Task: estimate the HSE result for LiBH4 (space group P42/nmc).
Answer: calculated minimum vertical gap between the valence and conduction bands 7.09 eV

Q: What does HSE06 with spin-orbit coupling give for RaPoO3 (space group Imma)?
A: The HSE06 band gap including spin–orbit coupling is 0.99 eV, the E_inv (HSE06, negative for inverted bands) is -2.07 eV and the HSE06 topologically non-trivial gap is 0.99 eV.

Q: What does r²SCAN give for KAgCl2 (space group Pmn21)?
A: The formation energy from the elements is -1.4 eV per atom.

Task: estimate the r2SCAN+rVV10 result for In2ZnSeS2 (space group P3m1).
Answer: splitting between the top two valence bands at the VBM 0.00 eV, smallest vertical gap to the next band up among states near the conduction band edge 1.43 eV, minimum splitting between the top two valence bands near the VBM 0.00 eV, average effective mass of the heavier carrier 0.70 m0 and contrast between electron and hole directions 14.7

Q: What does a learned potential, Reuss's bound at 300 K, on a structure that the potential relaxed and DFT didn't give for ErMgGa3 (space group Imma)?
A: The Reuss-averaged bulk modulus B_R at room temperature (ML potential) is 65.7 GPa.

Q: What does r²SCAN give for PtGeSe (space group P213) (temperature: 300)?
A: The relative weight of four-phonon processes in the scattering of heat-conducting phonons at room temperature (r2SCAN Boltzmann transport) is 2 %, the phonon mean-free-path at a normalised accumulated thermal conductivity of 0.5 at room temperature (Peierls–Boltzmann equation, r²SCAN) is 138.4 nm and the r2SCAN isotope effect P = (κ_pure − κ_nat)/κ_nat on the lattice thermal conductivity at room temperature is 3.8 %.

Q: What does r2SCAN+rVV10, averaged at 300 K give for K3Au3Bi2 (space group R-3m)?
A: The average hole effective mass is 0.50 m0.

Task: estimate the GGA-PBEsol result for LaY (space group R-3m).
Answer: calculated band gap 0.0 eV
When LaY (phase not stated) is measured, the band gap is 0 eV (a metal, no gap).